Calculations on the reaction O-H* + HfCpCl3 → O-HfCl3* + CpH (HfCpCl3 = trichloro(cyclopentadienyl)hafnium) at a full inhibitor layer of bis(dimethylamino)dimethylsilane (bound by SiMe2(NMe2)2 + H* → SiC4H12N* + C2H7N; 2.1 per nm²) on amorphous SiO2 with 4.1 OH/nm² (1.45 nm² supercell, gas pressure 10 Pa) with transition-state theory on ωB97M-V//r2SCAN+rVV10 (remark: not checked against measurements; an unconfirmed saddle; one patch of a glass that a learned potential made; the separated products may be too high; the slab has a lower form; with estimated vibrations) yield a log10 of the site-normalised net rate (s⁻¹) at 150 °C, parallel reactions not considered of -17.0, a log10 of the site-normalised net rate (s⁻¹) at 250 °C, parallel reactions not considered of -14.3 and a log10 of the site-normalised net rate (s⁻¹) at 350 °C, parallel reactions not considered of -12.4.